Computed values

When Y8C2BiSb3 (Amm2, #38) is calculated with hybrid DFT (HSE06) (remark: doubtful: the smearing may have much effect on the result), the energy relative to the composition-weighted average of Y4CSb2 and Y4CBi2 in their I4/mmm forms is 0.460 meV/atom.